First-principles data

2H-MoS2 (P63/mmc), Fe on Mo's site by DD-RSH-CAM → distance between Fe and its nearest neighbor S in the 0 charge state 2.41 Å, off-center displacement of Fe (charge state 0) 0.02 Å, distance between Fe and its nearest neighbor S in the -1 charge state 2.41 Å, off-center displacement of Fe (charge state -1) 0.04 Å, distance between Fe and its nearest neighbor S in the -2 charge state 2.39 Å, off-center displacement of Fe (charge state -2) 0.01 Å
2H-WS2 (P63/mmc), interstitial Fe by DD-RSH-CAM → distance between Fe and its nearest neighbor S in the +2 charge state 2.45 Å, distance between Fe and its nearest neighbor S in the +1 charge state 2.18 Å, distance between Fe and its nearest neighbor S in the 0 charge state 2.19 Å